rhodium (111) surface, bare before adsorption, with 12.1 × 10¹⁴ Cl atoms/cm² adsorbed (0.75 nm² surface cell) was studied in r2SCAN+rVV10 (remark: a rebuilt layer, which a real surface needn't reach; from a provisional projection; r2SCAN+rVV10's magnetism here may be an artefact), where its initial-state average ICOHP of the back bonds to Rh left unbroken, for surface Rh that gains 1 added Cl neighbours equals -1.27 eV and its average back-bond ICOHP to Rh after surface modification (unbroken bonds, surface Rh with 1 added Cl) equals -1.22 eV. The band of the antisymmetric C-H stretch of CH3 bonded to C (2 modes per cell) at the reacting site after the step O-H* + Ru(EtCp)2 → O-Ru(EtCp)* + EtCpH on hydroxylated alpha-Al2O3 (0001) carrying 15.3 × 10¹⁴ bridging OH/cm² (cell area 1.4 nm²) was studied in r2SCAN+rVV10 (remark: such values missed their lab check in r2SCAN+rVV10; the product may have lower forms), where its lowest harmonic frequency in the band equals 3079 cm⁻¹, its highest harmonic normal-mode frequency within the band equals 3093 cm⁻¹, its band position in the harmonic approximation with the electric vector perpendicular to the surface equals 3091 cm⁻¹ and its harmonic vibrational frequency (E ∥ surface) equals 3080 cm⁻¹. a Ge dangling bond backed by two O and one Ge near the GeO2/Ge(001) interface (model 2) (1.1 Å into the amorphous GeO2 from interface 1, total charge 0, reaction: Ge-H + H′2 → Ge-H′ + HH′) was studied in r2SCAN+rVV10 + transition-state theory with a kT/h prefactor (remark: one path at one site in one model; not checked against measurements), where its decadic logarithm of the forward rate constant in 1/s, corrected for zero-point energy, at 125 °C equals -21.2, its decadic logarithm of the forward rate constant in 1/s, corrected for zero-point energy, at 400 °C equals -7.0, its log10 of the backward rate constant in s⁻¹, including ZPE correction, at 125 °C equals -14.6 and its log10 of the backward rate constant in s⁻¹, including ZPE correction, at 400 °C equals -3.1. Within B3LYP-D4/C-PCM, Si(OH)3-C6H5(aq) (before the bond indicated by the dash is attacked) is found to have a Si–C distance to the leaving group of 1.850 Å. H3O⁺-mediated Mo–O bond hydrolysis in MoO2(OH)–OMoO2OH (MoO3 cluster model) in aqueous solution (microsolvated with 1 extra H2O, 1 mol·L⁻¹ etchant, hydrolysis mechanism) was studied in ωB97M-V/SMD//B3LYP-D4 (remark: this method missed its lab check; rough, as its top isn't a saddle; the metal has fewer neighbors than in many solids, so may react far more easily than its film; the metal may hold too few waters; with so few waters the barrier may be far off; ωB97M-V's barriers on metals are below measured ones; forms with a further bridge, which can be much lower, were left out), where its gas-phase electronic contribution to the activation free energy at 25 °C equals -34.3 kJ mol⁻¹, its ΔΔG‡_solv (continuum model, 25 °C) equals 23.7 kJ mol⁻¹, its ZPE contribution to ΔG‡ at 25 °C equals 15.3 kJ mol⁻¹, its thermal enthalpy part of the Gibbs energy barrier at 25 °C equals -2.6 kJ mol⁻¹ and its entropy correction (-TΔS) to the Gibbs activation energy at 25 °C equals 51.9 kJ mol⁻¹. Within DFT (r2SCAN), an O atom (bonded to 2 In and 2 Zn; 3.54 Å from the defect) at an O vacancy (charge +2; the missing O was bonded to 4 In; nearest metals In at 2.3 Å, In at 2.4 Å, In at 2.4 Å, Zn at 2.8 Å and In at 3.3 Å) in amorphous In-Ga-Zn oxide (In:Ga:Zn = 1:1:2) (remark: not checked against measurements; a learned potential made the glass; includes a lasting rearrangement of the glass; without the cell's charged background, about 0.2 eV higher per unit of positive charge; with the core hole its sign may differ) is found to have an initial-state oxygen 1s core-electron binding energy minus its mean value in the film without defects of 0.49 eV and an initial-state contribution to the O 1s binding energy shift, referenced to the same atom with no defect present of -0.01 eV. Within rev-vdW-DF2 with HSE06 band edges, P at the O position in α-tellurium dioxide in P4_12_12, No. 92 (Δμ_i = 0 for all elements, relative to the elemental phases) (remark: not checked against measurements) is found to have a defect formation energy with E_F halfway between the VBM and CBM of 2.17 eV and a preferred defect charge q with the electron chemical potential at mid-gap of 1 e. Within RPBE//r2SCAN+rVV10, the etch step (*N)2(*NH)Si(CF3) + HF(g) + H2O(g) → (*N)2SiF(CF3) + *NH2 + H2O(g) (HF breaking the Si-N back bond (to *NH), with H2O as the proton's relay) on (0001) surface of β-Si3N4 terminated by NH2 (6.0 nm⁻²) and NH (6.0 nm⁻²) (1.50 nm² surface cell) (remark: r2SCAN+rVV10 missed its lab check on barriers; a lower path may exist; a proton is already shared or passed in the adsorbed state; the path runs on past a lower adduct) is found to have an activation energy from the adsorbed state of 2.45 eV and a max(E_later − E_earlier) over all pairs of states on the reaction pathway, desorption included of 2.45 eV. F on O's site next to Mg on Ti's site in anatase TiO2 in I41/amd (charge 0, spin 1/2, about C2v symmetry, nucleus: O with 3 Ti at 1.92 to 2.00 Å, 2.7 Å from the atom with the most spin, mean of 4 alike) was studied in DD-PBE0 on HSE06 geometries (remark: this charge is never the stable one), where its isotropic part of the ¹⁷O hyperfine tensor equals -8.68 MHz, its ¹⁷O anisotropic hfi parameter (A∥ − a)/2 equals -7.20 MHz, its C_Q(¹⁷O) equals -1.12 MHz and its local spin population from Voronoi analysis equals 0.042 electrons. Bi diffusing by the vacancy mechanism in dititanium nitride in P4_2/mnm, No. 136 (on the Ti sublattice, in a pair with one Ti vacancy) was studied in optB86b-vdW on r2SCAN geometries (remark: not checked against measurements; activation energies built on it missed their lab check), where its migration energy along [001] equals 2.91 eV, its upper limit on the migration energy for diffusion in all three dimensions equals 3.44 eV and its E_saddle,max (solute hops) − E_min (solute–vacancy pair) equals 2.91 eV. intact Si–O bond near the amorphous Y2O3/amorphous SiO2 interface (0.7 Å into the amorphous SiO2 from interface 1, total charge 0, reaction: among the atoms of Si-O + a free H atom, a step that breaks Y-O, Y-O and Si-O and forms Y-O, Y-O, Y-O and O-H) was studied in r2SCAN + transition-state theory with a kT/h prefactor (remark: one path at one site in one model; a more direct path may be much lower; an end point may not be fully relaxed; may include a change elsewhere in the stack; not checked against measurements), where its decadic logarithm of the forward rate constant in 1/s, corrected for zero-point energy, at 125 °C equals -0.2, its decadic logarithm of the forward rate constant in 1/s, corrected for zero-point energy, at 400 °C equals 5.4, its log10 of the backward rate constant in s⁻¹, including ZPE correction, at 125 °C equals -3.6 and its log10 of the backward rate constant in s⁻¹, including ZPE correction, at 400 °C equals 3.4. Within harmonic transition-state theory on rev-vdW-DF2, the reaction HI* + O* → OH* + I* on Si-terminated ZrSi2(021) (axes c < a < b) (remark: this method missed its lab check on barriers) is found to have a log10 of the forward reaction rate per site in s⁻¹ at unit coverages and 200 °C of 9.7, a log10 of the forward reaction rate per site in s⁻¹ at unit coverages and 300 °C of 10.1, a log10 of the forward reaction rate per site in s⁻¹ at unit coverages and 400 °C of 10.4 and a log₁₀(k_−1/s⁻¹), reverse step, per site with θ = 1 for each reacting adsorbate, T = 300 °C of -0.3. An O atom (bonded to 4 In; 3.87 Å from the defect) at interstitial H (charge -1; as a hydroxyl; nearest metals In at 2.8 Å, In at 2.8 Å, In at 3.0 Å, In at 3.0 Å and In at 3.2 Å) in In-Ga-O in the amorphous phase (In:Ga at. ratio 2:1) was studied in HSE06 on r2SCAN geometries (remark: such values missed their lab check; a learned potential made the glass; metals trap two of the electrons, and in HSE06 such forms are almost never as stable as charge +1; includes a lasting rearrangement of the glass), where its C_Q (e²qQ/h) of ¹⁷O equals 1.51 MHz. Within rev-vdW-DF2, the reaction HCHO* → HCO* + H* on Mo(110) precovered with 2.3 (EtCp) per nm² (1.75 nm² cell) is found to have a r(C···H) of the scissile bond in the transition structure of 1.58 Å, a modulus of the imaginary harmonic frequency of the transition structure on a rigid slab of 900 cm⁻¹, a net atomic Bader charges summed over the adsorbate in the transition state of -1.24 e and an E_ZPE(TS) − E_ZPE(IS) of -0.13 eV. Within r2SCAN+rVV10, single Cs atom on freestanding GaSe monolayer with one Se vacancy in the top Se layer (at the top of the penetration barrier) is found to have a deformation energy of the sheet of 5.41 eV. Ca on Hf's site next to W on Hf's site in monoclinic HfO2 in P21/c (charge -1, spin 1/2, about C1 symmetry, nucleus: W with 7 O at 1.90 to 2.22 Å, part of the defect and with the most spin) was studied in DD-PBE0 on HSE06 geometries (remark: transition-metal guests' couplings missed their lab check; the orbital term is left out, and may be large; the isotropic part lacks core polarization), where its axial hyperfine parameter b for ¹⁸³W (with A∥ = a + 2b) equals 36.0 MHz.